Simulation summary

[AMSET without the carriers' screening of phonons (r²SCAN's bands fitted to HSE06's, with spin-orbit coupling)] Cs2Se3Sn in C2/m: n-type carrier mobility at 900 K computed with AMSET = 1 cm²/(V s), AMSET-calculated power factor (PF) at 900 K, maximised over electron concentration = 1.2 μW/(cm K²), AMSET-predicted Seebeck coefficient α at 900 K for 10¹⁹ cm⁻³ electron doping = -486 μV K⁻¹, peak n-type ZT at 900 K with an assumed lattice thermal conductivity = 0.11, second-best-axis μn at 900 K computed with AMSET = 1 cm²/(V s), Fröhlich scattering rate for electrons in the pristine material at 900 K = 1227.6 per ps
[AMSET without the carriers' screening of phonons (r²SCAN's bands fitted to HSE06's, with spin-orbit coupling)] CdMg4Se5 in P3m1: n-type carrier mobility at 900 K computed with AMSET = 23 cm²/(V s), AMSET-calculated power factor (PF) at 900 K, maximised over electron concentration = 2.0 μW/(cm K²), AMSET-predicted Seebeck coefficient α at 900 K for 10¹⁹ cm⁻³ electron doping = -232 μV K⁻¹, peak n-type ZT at 900 K with an assumed lattice thermal conductivity = 0.16, second-best-axis μn at 900 K computed with AMSET = 34 cm²/(V s), Fröhlich scattering rate for electrons in the pristine material at 900 K = 228.8 per ps
[AMSET without the carriers' screening of phonons (r²SCAN's bands fitted to HSE06's, with spin-orbit coupling)] monoclinic ZrO2 in P21/c: n-type carrier mobility at 900 K computed with AMSET = 1 cm²/(V s), AMSET-calculated power factor (PF) at 900 K, maximised over electron concentration = 4.0 μW/(cm K²), AMSET-predicted Seebeck coefficient α at 900 K for 10¹⁹ cm⁻³ electron doping = -515 μV K⁻¹, peak n-type ZT at 900 K with an assumed lattice thermal conductivity = 0.29, second-best-axis μn at 900 K computed with AMSET = 1 cm²/(V s), Fröhlich scattering rate for electrons in the pristine material at 900 K = 621.1 per ps
[AMSET without the carriers' screening of phonons (r²SCAN's bands fitted to HSE06's, with spin-orbit coupling)] LuSnSbO6 in P312: n-type carrier mobility at 900 K computed with AMSET = 10 cm²/(V s), AMSET-calculated power factor (PF) at 900 K, maximised over electron concentration = 2.2 μW/(cm K²), AMSET-predicted Seebeck coefficient α at 900 K for 10¹⁹ cm⁻³ electron doping = -289 μV K⁻¹, peak n-type ZT at 900 K with an assumed lattice thermal conductivity = 0.16, second-best-axis μn at 900 K computed with AMSET = 11 cm²/(V s), Fröhlich scattering rate for electrons in the pristine material at 900 K = 441.3 per ps
[AMSET without the carriers' screening of phonons (r²SCAN's bands fitted to HSE06's, with spin-orbit coupling)] pyrochlore Y2Hf2O7 in Fd-3m: n-type carrier mobility at 900 K computed with AMSET = 4 cm²/(V s), AMSET-calculated power factor (PF) at 900 K, maximised over electron concentration = 1.7 μW/(cm K²), AMSET-predicted Seebeck coefficient α at 900 K for 10¹⁹ cm⁻³ electron doping = -358 μV K⁻¹, peak n-type ZT at 900 K with an assumed lattice thermal conductivity = 0.14, second-best-axis μn at 900 K computed with AMSET = 4 cm²/(V s), Fröhlich scattering rate for electrons in the pristine material at 900 K = 618.1 per ps